compound  case  method  remark  result
the reaction (CH3)3CNH2* → CH3C(CH2)(CH3)NH2* + H* on Rh(111) precovered with 7.9 CO per nm²  1.01 nm² cell  rev-vdW-DF2  this method missed its lab check on clean surfaces' barriers; any barrier to entering the layer is left out  transition-state energy relative to the gas-phase reactant -1.06 eV
the reaction Si3H8* → SiH3SiHSiH3* + H* on Si-terminated NiSi2(111) precovered with 5.2 CH2CHCH2 per nm²  1.15 nm² cell  r²SCAN+rVV10//rev-vdW-DF2  the same calculation in rev-vdW-DF2 missed its lab check on clean surfaces' barriers; the layer has a lower arrangement that the search missed; the surface itself rearranges; the layer rearranges into a lower form than its reference; the search may have missed a lower arrangement of the layer; the barrier may be too low, as DFT didn't follow the whole path  transition-state energy relative to the gas-phase reactant 0.78 eV
surface reaction HCOOH_ads → COOH_ads + H_ads on Mo(110) with 4.5 × 10¹⁴ cm⁻² of preadsorbed N(CH3)2  1.12 nm² cell  optB88-vdW//rev-vdW-DF2  the same calculation in rev-vdW-DF2 missed its lab check on clean surfaces' barriers; the layer rearranges into a higher form than its reference, and a lower one may exist; any barrier to entering the layer is left out  transition-state energy relative to the gas-phase reactant -0.72 eV
CH3OH(ads) → CH3O(ads) + H(ads) on Ru(10-15) with 0.6 nm⁻² of preadsorbed para-cymene  1.69 nm² cell, cymene: p-cymene  optB88-vdW//rev-vdW-DF2  the same calculation in rev-vdW-DF2 missed its lab check on clean surfaces' barriers; the search may have missed a lower arrangement of the layer; any barrier to entering the layer is left out  transition-state energy relative to the gas-phase reactant -0.48 eV
the reaction HCl* → Cl* + H* on Si-terminated NbSi2(10-12) precovered with 5.2 Cl per nm²  1.53 nm² cell  rev-vdW-DF2  this method missed its lab check on clean surfaces' barriers; any barrier to entering the layer is left out  transition-state energy relative to the gas-phase reactant -0.04 eV
H2O2* decomposition to OOH* + H* over Ir(111) in the presence of coadsorbed ethylcyclopentadienyl (EtCp) at 1.9 nm⁻²  1.61 nm² cell  rev-vdW-DF2  this method missed its lab check on clean surfaces' barriers; any barrier to entering the layer is left out  transition-state energy relative to the gas-phase reactant -0.35 eV
MoO2Cl2(ads) → MoO2Cl(ads) + Cl(ads) on Mo3Si(110) (Si termination, O precoverage 11.8 nm⁻²)  1.35 nm² cell  optB88-vdW//rev-vdW-DF2  the same calculation in rev-vdW-DF2 missed its lab check on clean surfaces' barriers; the layer has a lower arrangement that the search missed; the surface itself rearranges; the layer rearranges into a higher form than its reference, and a lower one may exist; any barrier to entering the layer is left out  transition-state energy relative to the gas-phase reactant -0.86 eV
MoOCl4* → MoOCl3* + Cl* on Si-terminated tetragonal MoSi2(112) with 6.5 Cl/nm² preadsorbed  1.24 nm² cell  RPBE//rev-vdW-DF2  the saddle has no imaginary mode on a rigid slab; the surface itself rearranges; the layer rearranges into a higher form than its reference, and a lower one may exist; may include a further rebuilding of the surface; any barrier to entering the layer is left out  transition-state energy relative to the gas-phase reactant 2.56 eV
cleavage of SiHCl3* into SiCl3* and H* on CsCl-structured RuSi(110) with Ru/Si termination and 12.3 preadsorbed O per nm²  0.97 nm² cell  r²SCAN+rVV10//rev-vdW-DF2  the same calculation in rev-vdW-DF2 missed its lab check on clean surfaces' barriers; the layer has a lower arrangement that the search missed; the barrier may be too high, as the path starts above the reactants' lowest state; the surface itself rearranges; counts from the reactant's rearranged layer; the top may be too high, as its layer is in a higher form than the reactant's; the search may have missed a lower arrangement of the layer; may include a further rebuilding of the surface  transition-state energy relative to the gas-phase reactant 1.06 eV
the reaction SiCl(CH3)3* → SiCl(CH3)2* + CH3* on Ni(111)  -  RPBE//rev-vdW-DF2  a lower path, on which other bonds change too, may exist  transition-state energy relative to the gas-phase reactant 2.23 eV
decomposition of adsorbed Si3H8 to adsorbed SiH3SiH2SiH2 and adsorbed H on silicon-terminated C54 TiSi2(111) with 8.8 preadsorbed bromine atoms per square nanometer  1.36 nm² cell  rev-vdW-DF2  this method missed its lab check on clean surfaces' barriers; the layer has a lower arrangement that the search missed; the surface itself rearranges; counts from the reactant's rearranged layer; the top may be too high, as its layer is in a higher form than the reactant's; the search may have missed a lower arrangement of the layer; may include a further rebuilding of the surface; the layer is metastable  transition-state energy relative to the gas-phase reactant 1.84 eV
Ni(PF3)4* → Ni(PF3)3* + PF3* on Al/Ni-terminated NiAl(110) with 21.9 Ni/nm² preadsorbed  1.64 nm² cell  RPBE//rev-vdW-DF2  the program warned about an electronic state; only an estimate, as no saddle converged; further bonds break past the saddle  transition-state energy relative to the gas-phase reactant 1.73 eV; transition-state destabilization relative to the clean surface, both energies referenced to the gas (positive = less stable) 0.07 eV